Simulation summary

| Compound | Symmetry | System | Theory | Remark | Result |
|---|---|---|---|---|---|
| Ga(CF3)2⁻ + CF3⁺ ion-pair channel of gas-phase Ga(CF3)3 under electron impact | - | - | r²SCAN-D4//ωB97X-D3(BJ) | not checked against measurements | thermodynamic threshold energy at 0 K 9.17 eV |
| wurtzite-structure AlN with 12.5% cation-site occupancy by germanium and 4.17% charge-compensating metal-site vacancies | - | 0 GPa, Al40Ge6N48 quasirandom supercell, single configuration | PBEsol | - | κ⊥ (static, perpendicular to c, fixed strain) 8.68; low-frequency dielectric constant for E ∥ c, clamped cell 10.42 |
| amorphous SiO2 with 4.1 OH per nm² | - | reaction O-H* + Hf(NMe2)4 → O-Hf(NMe2)3* + HNMe2 (Hf(NMe2)4 = tetrakis(dimethylamido)hafnium) at a full inhibitor layer of CF3COOH (bound by CF3COOH + OH* → C2O2F3* + H2O; 3.4 per nm²), 1.45 nm² cell, gas at 10 Pa | transition-state theory on r²SCAN+rVV10 | not checked against measurements; from a constrained structure, not a true saddle; one patch of a glass that a learned potential made; the slab has a lower form; with estimated vibrations | log10 of the net rate per site in s⁻¹ at 150 °C, ignoring competing reactions -5.2; log10 of the net rate per site in s⁻¹ at 250 °C, ignoring competing reactions -5.2; log10 of the net rate per site in s⁻¹ at 350 °C, ignoring competing reactions -5.2 |
| gas-phase reaction Ni(MeCp)2 + NH3 → Ni(MeCp)(NH2) + MeCpH | - | - | transition-state theory on ωB97M(2)//PBE0-D3(BJ) | not checked against measurements; the barrier from the reactants' complex may be much higher | log10 k_eff (s⁻¹) per molecule at 100 Pa co-reactant pressure and 200 °C -16.3; log10 k_eff (s⁻¹) per molecule at 100 Pa co-reactant pressure and 300 °C -13.1; log10 k_eff (s⁻¹) per molecule at 100 Pa co-reactant pressure and 400 °C -10.8 |
| gaseous SnF3 | - | name: tin trifluoride | ωB97M-V without VV10//ωB97X-D3(BJ) | not checked against measurements | α_iso (static, electronic) 5.48 Å³ |
| an O dangling bond (backed by three Hf) near the interface of amorphous HfO2 on monolayer WS2 | - | 1.5 Å into the amorphous HfO2 from interface 2, Fermi level at the VBM of monolayer WS2, against H2 molecules | r²SCAN+rVV10 | one site in one model; not checked against measurements | formation energy of the charge state 0 defect from the hydrogen-passivated site 2.49 eV; formation energy of the charge state -1 defect from the hydrogen-passivated site 2.23 eV |
| free-standing ML 2H-MoS2 containing a same-plane V_SV_S divacancy | - | - | dielectric-dependent range-separated hybrid r²SCAN | - | equilibrium charge state at midgap 0.00 e; upper end of the range of stable charges 1 e; q_min (stable charge states) -1 e |
| adsorbate-free W(100) | - | one impact of a neutral 15 eV He atom, incident along the normal, on a line that passes 0.70 Å from W at the top and 1.64 Å from W 1.5 Å below the top, slab at 0 K | r²SCAN molecular dynamics | one trajectory, not a mean | end-of-run kinetic energy of the non-escaping atoms at t = 110 fs 0.22 eV; ΔE_pot at end of run (110 fs) 0.38 eV; energy transferred to the surrounding solid, modelled by damping, over the full 110 fs trajectory 0.03 eV |
| the aqueous cleavage of the Ga-P bond of Ga(OH)2(H2O)-PH2 (a cluster model of GaP) by acid hydrolysis with H3O⁺ | - | 2 further explicit waters, etchant at 1 mol/L, hydrolysis | DLPNO-CCSD(T)/CBS//B3LYP-D4 plus ωB97M-V/SMD solvation | this method missed its lab check; in ωB97M-V/SMD it lies below a neighboring minimum, so is no barrier from that side; the vibrations don't confirm a saddle; includes the metal's uptake of water; the metal may hold too few waters | Gibbs free energy of TS2 (Ga–P bond cleavage) relative to the separated reactants at 25 °C -8.8 kJ/mol |
| Sr single atom on freestanding graphene with a V6 hole (one C6 ring removed) edged by 6 substitutional N atoms | - | - | HSE06+rVV10 on r²SCAN+rVV10 geometries | the same calculation in r2SCAN+rVV10 missed its lab check | E_sheet + E_free atom − E_sheet+atom at the most stable site 7.40 eV; energy at the most stable site relative to an adatom on the pristine sheet -6.39 eV |
| cubic BAs | F-43m | Cr on B's site | r2SCAN | - | nearest-neighbour Cr–As distance, charge state +1 2.26 Å; Cr displacement from the ideal lattice site, charge state +1 0.15 Å; nearest-neighbour Cr–As distance, charge state 0 2.27 Å; Cr displacement from the ideal lattice site, charge state 0 0.11 Å; nearest-neighbour Cr–B distance, charge state -2 2.09 Å; Cr displacement from the ideal lattice site, charge state -2 2.02 Å |
| 4H-SiC(000-1) with H on all other sites | - | reaction C3H8(g) → CH(CH3)2* + H* (dissociative adsorption) at two neighbouring top atoms (bare C and bare C), surface supercell of 0.98 nm² | RPBE//r²SCAN+rVV10 | not checked against measurements | energy of adsorption before reaction, with negative values for bound states 0.18 eV; reaction energy relative to the separated reactants -1.95 eV |